GdSbTe3 in R3m, no. 160 by r²SCAN+rVV10 → conduction-band effective mass parallel to the ab plane 0.55 m_0, effective mass of electrons along the crystallographic c axis 1.1 m_0
V2AcSr3O8 in C2, no. 5 by r²SCAN+U → E_f -3.12 eV atom⁻¹